crystal; symmetry; case; theory; remark; result; measured
trigonal ordered MgS₀.₅Te₀.₅; P3m1; point defect V_Te⁰ (site 1 of 2), 32-atom supercell; LDA; -; "calculated widest gap in the density of states around E_F 1.285 eV; calculated highest occupied to lowest unoccupied eigenvalue gap 1.285 eV"; -
β-cristobalite silicon dioxide; I4̄2d; point defect Cuᵢ⁰, (001)-oriented, in-plane biaxial strain of +1%, supercell size 24 atoms; HSE06; doubtful; calculated widest gap in the density of states around E_F 2.088 eV; undoped SiO2 (phase not stated): band gap 9.0 eV (indirect)
hexagonal La₂Si₃O₉; P6₃/m; -; r²SCAN; -; "calculated widest gap in the density of states around E_F 5.090 eV; calculated highest occupied to lowest unoccupied eigenvalue gap 5.090 eV"; -
CuPt-ordered Ga₀.₅Al₀.₅As; -; -; PBEsol; -; "calculated widest gap in the density of states around E_F 0.815 eV; calculated highest occupied to lowest unoccupied eigenvalue gap 0.815 eV"; -
tetragonal caesium lead iodide (CsPbI₃); I4/mcm; point defect S_I (4-fold site), dopant: S, 16.7%; LDA; -; "calculated widest gap in the density of states around E_F 0.954 eV; calculated highest occupied to lowest unoccupied eigenvalue gap 0.000 eV"; -
monoclinic ordered Si₀.₅Ge₀.₅; Cm; biaxially strained by -1% in the (101̄0) plane ({211} in cubic notation); PBEsol; -; "calculated widest gap in the density of states around E_F 0.288 eV; calculated highest occupied to lowest unoccupied eigenvalue gap 0.288 eV"; Si0.5Ge0.5 (alloy, amorphous): optical gap 1.43 eV (film, hydrogenated a-Si,Ge:H, about 50 at.% Ge, magnetron sputtered, Tauc plot)
orthorhombic ordered Sn₀.₇₅Ge₀.₂₅O₂; Pmmm; point defect V_O⁰ (site 3 of 4), 24-atom supercell; HSE06@PBE; -; "calculated widest gap in the density of states around E_F 1.508 eV; calculated highest occupied to lowest unoccupied eigenvalue gap 1.508 eV"; -
trigonal TiSi₅C₆; P3m1; point defect N_C (site 6 of 6), dopant: N, 16.7%; PBE0; doubtful: the moment doesn't fit the electron count, so bands are partly filled on this k-mesh; "calculated widest gap in the density of states around E_F 0.453 eV; calculated highest occupied to lowest unoccupied eigenvalue gap 0.000 eV; net spin magnetisation per cell 0.611 Bohr magnetons; maximum site-projected spin moment 0.388 Bohr magnetons"; -